compound & case & theory & remark & shortest bond length Ta-F [Å] & longest bond length Ta-F [Å] & bond length Ta-O (to the surface) [Å] & height above the adsorbate-free surface's top heavy atom [Å] \\
\hline
a-HfO$_2$ (6.7 OH/nm²) & Ta atom (bonded to 5 F, and to 2 O of the surface) of intact adsorbed TaF5, coverage 0.84 per nm² & r2SCAN+rVV10 & one small patch, and a learned potential made the glass & 1.86 & 2.11 & 2.10 & -0.4 \\